Simulation summary

## alpha-Al2O3 in R-3c, Ge on Al's site next to a vacancy of Al, charge -1, spin 1/2, about C1 symmetry, nucleus: Al with 6 O at 1.86 to 1.94 Å, 1.89 Å from the atom with the most spin
r2SCAN on HSE06 geometries results
remark: the isotropic part lacks core polarization
isotropic ²⁷Al hyperfine coupling a: -18.8 MHz
axial ²⁷Al hyperfine coupling b (A∥ = a + 2b): 0.87 MHz

## wurtzite AlN in P63mc, Ge on N's site, charge +1, spin 1, about Cs symmetry, nucleus: Al with 4 N at 1.86 to 1.93 Å, 4.71 Å from the atom with the most spin, mean of 2 alike
PBEsol on HSE06 geometries results
remark: the isotropic part lacks core polarization
isotropic ²⁷Al hyperfine coupling a: 6.89 MHz
axial ²⁷Al hyperfine coupling b (A∥ = a + 2b): 1.07 MHz

## quartz (SiO₂) in P3₂21, #154, substitutional Al on the Si site adjacent to substitutional Al on the Si site, charge -1, spin 1/2, about C1 symmetry, nucleus: Al with 4 O at 1.70 to 1.82 Å, part of the defect, 1.82 Å from the atom with the most spin
HSE06 results
remark: the isotropic part lacks core polarization
isotropic ²⁷Al hyperfine coupling a: -24.4 MHz
axial ²⁷Al hyperfine coupling b (A∥ = a + 2b): 1.20 MHz

## Si2N2O in Cmc21, Al on Si's site next to a vacancy of N, charge +1, spin 1/2, about C1 symmetry, nucleus: Al with 1 O at 1.67 Å and 2 N at 1.78 Å, part of the defect, 3.67 Å from the atom with the most spin
HSE06 results
remark: this charge is never the stable one; not fully relaxed; the isotropic part lacks core polarization
isotropic ²⁷Al hyperfine coupling a: -2.06 MHz
axial ²⁷Al hyperfine coupling b (A∥ = a + 2b): 0.45 MHz

## β-Si₃N₄, interstitial H atom adjacent to substitutional Al on the Si site, charge -1, spin 1/2, about Cs symmetry, nucleus: Al with 4 N at 1.83 to 1.84 Å, part of the defect, 2.59 Å from the atom with the most spin
HSE06 results
remark: this charge is never the stable one; the isotropic part lacks core polarization
isotropic ²⁷Al hyperfine coupling a: -1.15 MHz
axial ²⁷Al hyperfine coupling b (A∥ = a + 2b): 0.55 MHz

## hexagonal La2O3 in P-3m1, Al on La's site, charge +1, spin 1/2, about Cs symmetry, nucleus: Al with 4 O at 1.80 to 1.81 Å, part of the defect, 3.39 Å from the atom with the most spin
r2SCAN on HSE06 geometries results
remark: the isotropic part lacks core polarization
isotropic ²⁷Al hyperfine coupling a: -2.29 MHz
axial ²⁷Al hyperfine coupling b (A∥ = a + 2b): 0.49 MHz

## monoclinic HfO₂ in P2₁/c, #14, interstitial H atom adjacent to substitutional Al on the Hf site, charge +1, spin 1/2, about C1 symmetry, nucleus: Al with 6 O at 1.87 to 2.18 Å, part of the defect, 2.93 Å from the atom with the most spin
PBEsol on HSE06 geometries results
remark: a lower, rearranged state exists; the isotropic part lacks core polarization
isotropic ²⁷Al hyperfine coupling a: -0.05 MHz
axial ²⁷Al hyperfine coupling b (A∥ = a + 2b): 0.41 MHz